- (V_O + S) near the interface of amorphous SiO₂ with overlying orthorhombic Hf₀.₅Zr₀.₅O₂(100), 0.7 Å into the orthorhombic Hf0.5Zr0.5O2 from interface 1: HSE (remark: one site in one model; a metastable level; the defect moves or rebonds away from this site; includes a wider rearrangement of the stack; this method missed its lab check) transition level above valence band of orthorhombic Hf0.5Zr0.5O2 (+6/+5) 3.05 eV, transition level above valence band of orthorhombic Hf0.5Zr0.5O2 (+5/+4) 1.47 eV
- a-InGaZnO (In:Ga:Zn = 2:3:1), In atom (bonded to 5 O; 2.20 Å from the defect) at an O vacancy (charge +2; the missing O was bonded to 3 In; nearest metals In at 2.2 Å, In at 2.4 Å, In at 2.7 Å, Ga at 2.8 Å and Zn at 3.3 Å): HSE06 on r2SCAN geometries (remark: such values missed their lab check, which had only other elements; a learned potential made the glass) quadrupole coupling C_Q of ¹¹⁵In 224 MHz
- amorphous InGaO_x (In/Ga = 2/1), O atom (neighbours Ga at 2.02 Å (which has 5 O), Ga at 2.02 Å (5 O), In at 2.11 Å (5 O), In at 2.36 Å (6 O); 3.03 Å from the defect) at an O vacancy (charge 0; the missing O was bonded to 2 In and 2 Ga; nearest metals In at 1.8 Å, Ga at 1.8 Å, In at 2.1 Å, Ga at 2.3 Å and Ga at 3.7 Å), 1 eV broadening, energy scale calibrated to ZnO's measured peak: r2SCAN with a full core hole (remark: not checked against measurements; a learned potential made the glass) peak cross-section of the O K-edge absorption (1st of 3 peaks) 0.93 Mb, peak cross-section of the O K-edge absorption (2nd of 3 peaks) 0.82 Mb, peak cross-section of the O K-edge absorption (3rd of 3 peaks) 0.75 Mb
- gaseous PtHMe(cod)⁺, doublet, cation of: (1,5-cyclooctadiene)hydrido(methyl)platinum: ωB97X-D3(BJ) zero-point energy 6.218 eV
- ligand redistribution W(CH₃)₆(g) + BH₃(g) → WH(CH₃)₅(g) + BH₂CH₃(g): transition-state theory with Eckart tunneling on PBE0-D3(BJ)//ωB97X-D3(BJ) (ωB97X-V for some structures) (remark: not checked against measurements; overstated, as the saddle lies below the reactants) log10 of the rate constant in cm³ molecule⁻¹ s⁻¹ (100 °C, high-pressure limit) -12.5, log10 of the rate constant in cm³ molecule⁻¹ s⁻¹ (200 °C, high-pressure limit) -12.7, log10 of the rate constant in cm³ molecule⁻¹ s⁻¹ (300 °C, high-pressure limit) -12.7, log10 of the rate constant in cm³ molecule⁻¹ s⁻¹ (400 °C, high-pressure limit) -12.7
- Ni at the bcc-Mo Σ17 (530)[001] symmetric tilt grain boundary, one solute atom per 0.87 nm²: RPBE (remark: only its sign in r2SCAN was checked against measurements) Rice-Wang change in the work of separation per solute atom (negative if embrittling) (solute at its most stable site on either fracture surface) -0.34 eV
- amorphous In-Zn oxide (In:Zn = 1:1), Zn atom (bonded to 4 O at 1.87 to 2.11 Å), defect-free, quenched sample 5: r²SCAN (remark: such values missed their lab check; a learned potential made the glass) quadrupole coupling C_Q of ⁶⁷Zn 31.1 MHz, field-gradient asymmetry η 0.48
- β-Ga2O3 (C2/m), Be on Ga's site, tetrahedral Ga site, charge +1, no free-carrier scattering, 1e20 defects/cm³: HSE06 (partly with r2SCAN force constants) + T-matrix and Boltzmann transport (remark: the same calculation in r2SCAN missed its lab check on dopants that give free carriers; the defect's scattering is probably a little low; the longest shear waves are probably too slow) mean phonon-defect scattering rate from the force-constant change alone (1 THz) 1.1 ns⁻¹
- thermal ALD of CoAl on Al/Co-terminated CoAl(110) from Co(iPr-amd)2, then AlI3, then H2, doses: 10 Pa for 2 s then 100 Pa for 10 s then 100 Pa for 10 s, with 5 s purges, iPr-amd: N,N'-diisopropylacetamidinate: a mean-field microkinetic model on rev-vdW-DF2 (worse than guessing on published processes) (remark: this model missed its lab check; the window may not be saturated; the precursor already loosens a ligand as it lands; the model has no sink for the precursor's carbon, so any that stays limits growth; no sign that the precursor is stable; rests on which adsorbates are assumed to crowd each other; the precursor may go on decomposing, so the real window may end far lower; the film may be impure; by-products leave only because the model's crowding weakens their binding) highest temperature of the ALD window (scanned from 50 to 400 °C) 400 °C
- amorphous Al₂O₃ on an amorphous InGaZn₄O₇ substrate, O atom (bonded to 1 S at 1.59 Å and 2 Al at 1.83 to 2.13 Å; bonded to the added S; 1.7 Å into the amorphous Al2O3 from the interface) at an O vacancy with added S (charge +6; 0.9 Å into the amorphous Al2O3 from the interface) in a stack: HSE06 ΔSCF (remark: atoms' shifts narrowly missed their lab check; one small model of the interface; includes a wider rearrangement of the stack; an unsure alignment; atoms move off their sites; the passivant doesn't stay bonded at the defect) core-level O 1s binding-energy shift (relative to the same atom without the defect) 3.34 eV
- amorphous InGaO_x (In/Ga = 1/2), O atom (bonded to 3 Ga; 2.67 Å from the defect) at interstitial H (charge -1; as H on metal; nearest metals Ga at 1.5 Å, Ga at 2.5 Å, Ga at 3.0 Å, Ga at 3.1 Å and Ga at 3.3 Å): r²SCAN (remark: such values missed their lab check; a learned potential made the glass; usually not the lowest form at this charge) quadrupole coupling C_Q of ¹⁷O 5.45 MHz, field-gradient asymmetry η 0.66
- H interstitial near the amorphous Al₂O₃/monolayer MoS₂ interface, 0.3 Å into the monolayer MoS2 from interface 2, bonded to 1 O at charge +1, bonded to 1 S at charge -1: r2SCAN+rVV10 (remark: one site in one model; a metastable level in HSE06; the same calculation in HSE06 missed its lab check) transition level above valence band of monolayer MoS2 (0/-1) 1.63 eV
- hydroxyl-covered (0001) facet of hexagonal-phase La₂O₃ (10.0 OH/nm²), band of the bend of OH bonded to Hf and two La (the 4th highest in wavenumber of 4 such; one mode per cell) at the reacting site after the step O-HfCl3* + H2O → O-HfCl2(OH)* + HCl (earlier: HfCl4 binds at O-H and loses Cl as HCl), 1.2 nm² cell: r2SCAN+rVV10 (remark: not checked against measurements; one of several forms of this termination; the product may have lower forms; less sure, as it couples to atoms that were held) infrared intensity (per cell, field normal to the surface) 4.9 km/mol
- reaction N₂* → 2 N* on Al-terminated NiAl(100): harmonic transition-state theory on r2SCAN+rVV10//rev-vdW-DF2 (remark: the same calculation in rev-vdW-DF2 missed its lab check on barriers) log10 of the forward rate constant in s⁻¹ (200 °C) 3.1, log10 of the forward rate constant in s⁻¹ (300 °C) 4.8, log10 of the forward rate constant in s⁻¹ (400 °C) 6.1, log10 of the backward rate constant in s⁻¹ (300 °C, per site at unit coverages) -15.2, log10 of the reaction probability per collision from the gas (300 °C) -2.5
- hexagonal boron nitride, nearest-neighbor Hᵢ–Mg_B pair, at the measured lattice, charge +1, spin 1/2, about C1 symmetry, nucleus: N with 3 B at 1.44 to 1.46 Å, 2.42 Å from the atom with the most spin: DD-PBE0 on HSE06 geometries isotropic ¹⁴N hyperfine coupling a 7.37 MHz, axial ¹⁴N hyperfine coupling b (A∥ = a + 2b) 2.76 MHz, quadrupole coupling eQVzz/h of ¹⁴N 0.24 MHz, net spin on the atom (in its Voronoi cell) 0.045 electrons
- third transition state in the aqueous cleavage of the Si-H bond of SiH2(CH3)-H (a cluster model of hydrogen-rich SiC or SiCO) by OH⁻, 3 further explicit waters, etchant at 1 mol/L, associative path; at this point: H transfer: B3LYP-D4/C-PCM Si-H distance (bond to the leaving group) 3.363 Å, magnitude of the imaginary frequency 1108 cm-1